Calculated properties

Formula	Space group	Functional	Result
SnZrCl6	#148	GGA-PBEsol	elastic stiffness constant C33 30.55 GPa; elastic stiffness constant C44 15.77 GPa; Poisson's ratio (Voigt–Reuss–Hill average) 0.230; speed of sound (longitudinal, polycrystalline) 2.984 km s⁻¹; transverse wave speed c_T in a polycrystalline solid 1.767 km s⁻¹; Debye characteristic temperature from elastic data 193.5 K
MoRu	#187	PET-MAD-S 1.6 (machine-learned potential)	mean atomic volume 15 Å^3/atom